Calculated properties

The (100) surface of YCoSi in P4/nmm (9.8 Å film) was studied in GGA-PBEsol, where its work function equals 3.4 eV. Within r²SCAN, the (110) Heusler MnPd<sub>2</sub>Sn surface (8.9-Å-thick slab) is found to have a work function of 4.4 eV. Within GGA-PBEsol, the (100) surface of Ir3CuZn4 in I4/mmm (4.2 Å film) is found to have a work function of 4.7 eV. A (010)-cut slab of Mn<sub>3</sub>Fe<sub>2</sub>Co (approximately 8 Å thick, indexed in the ordered unit cell, with Cr on the outermost Mn sites) was studied in GGA-PBEsol (remark: doubtful), where its work function equals 5.0 eV. Within HSE, a (110)-cut slab of TiNbMnRu (around 9 Å in thickness) is found to have a work function of 4.6 eV. Within r2SCAN+SOC, the (110) MgY<sub>2</sub>S<sub>3</sub> surface in I4/mmm (10.7-Å-thick slab) is found to have a work function of 2.3 eV. Within HSE, the (100) TaRuRhGa surface in I-4m2 (8.2-Å-thick slab) is found to have a work function of 4.6 eV. the (010) Y<sub>2</sub>FeNiGe<sub>4</sub> surface in Amm2 (4.1-Å-thick slab) was studied in r²SCAN (remark: doubtful: the cells may differ in a second way, such as a distortion that only some of them made, so their differences needn't come from the stated change), where its work function equals 3.7 eV. Within GGA-PBEsol, the (100) surface of V5Si in Cmmm (8.1 Å film) is found to have a work function of 4.9 eV. the (110) Nb<sub>2</sub>Mo<sub>2</sub>CN<sub>3</sub> surface in P2/m (12.7-Å-thick slab) was studied in r²SCAN, where its work function equals 3.7 eV. The (11-20) surface of AuIn2Sn2Sb in R-3m (10.8 Å film) was studied in r2SCAN+SOC, where its work function equals 4.2 eV. the (110) FeNi<sub>5</sub> surface in P4/mmm (10.4-Å-thick slab) was studied in r²SCAN, where its work function equals 4.8 eV. Within r²SCAN, the (10-10) L11 AuCu surface (12.2-Å-thick slab) is found to have a work function of 4.8 eV. A (001)-cut slab of TaSn (ca. 11 Å thick, outermost tin exchanged for lead) was studied in GGA-PBEsol, where its work function equals 4.0 eV. Within r²SCAN, the (001) surface of VMo4 in C2/m (8.0 Å film) is found to have a work function of 4.0 eV. the (10-10) Sc<sub>6</sub>MnAs<sub>2</sub> surface in P-62m (18.7-Å-thick slab) was studied in HSE, where its work function equals 2.9 eV. Within optB88-vdW, the (001) BaIr<sub>4</sub>In<sub>6</sub> surface in I-42m (9.9-Å-thick slab) is found to have a work function of 3.9 eV. The (110) surface of WMoPt4 in P4/mmm (3.9 Å film) was studied in rev-vdW-DF2, where its work function equals 5.3 eV. Within DFT-LDA, the (111) body-centered cubic vanadium surface (7.7-Å-thick slab) is found to have a work function of 4.0 eV. Experiment gives V (Im-3m) a work function of 4.3 eV (bulk). the (100) Rb<sub>2</sub>NaHgF<sub>6</sub> surface in I4/m (12.3-Å-thick slab) was studied in r2SCAN+SOC, where its work function equals 7.4 eV. Within HSE, a (110)-cut slab of YAuAgIn (ca. 10 Å thick, outermost silver exchanged for cadmium) is found to have a work function of 4.0 eV. Within r²SCAN, the (010) Ag<sub>2</sub>AsSe<sub>3</sub> surface in Imm2 (6.0-Å-thick slab) (remark: doubtful) is found to have a work function of 5.4 eV. The (110) surface of ThAu2In in Fm-3m (7.5 Å film) was studied in GGA-PBEsol, where its work function equals 3.8 eV. Within r²SCAN, the (001) Au<sub>6</sub>Ag<sub>5</sub>Cu surface in Immm (12.1-Å-thick slab) is found to have a work function of 4.6 eV. Within HSE03, the (100) CaAuCuGe<sub>2</sub> surface in I-4m2 (4.2-Å-thick slab) is found to have a work function of 3.7 eV. the (010) Ni<sub>2</sub>AlP surface in P2<sub>1</sub>/c (10.9-Å-thick slab) was studied in r²SCAN, where its work function equals 4.8 eV. the (001) ZrCo<sub>4</sub>Ge<sub>6</sub> surface in I-42m (12.8-Å-thick slab) was studied in HSE, where its work function equals 5.1 eV. Within GGA-PBEsol, the (10-11) VCu<sub>2</sub> surface in P6/mmm (10.0-Å-thick slab) is found to have a work function of 4.7 eV. Within HSE, the (010) LaRh<sub>2</sub>Zn<sub>5</sub> surface in Immm (11.2-Å-thick slab) is found to have a work function of 3.9 eV. Within optPBE-vdW, the (10-10) NpIrSn surface in P-62m (19.0-Å-thick slab) is found to have a work function of 3.5 eV. Within HSE, an arsenic-for-selenium substitution (As<sub>Se</sub>) (site 2 of 3) in a sheet of ordered MoS<sub>0.5</sub>Se<sub>1.5</sub> (1 of 18 replaced) (remark: doubtful: the k-mesh, or the interpolation on it, may be too coarse) is found to have a work function of 5.8 eV. Within HSE, the (010) V<sub>2</sub>Ru<sub>2</sub>Ga surface in Cmcm (10.6-Å-thick slab) is found to have a work function of 5.1 eV.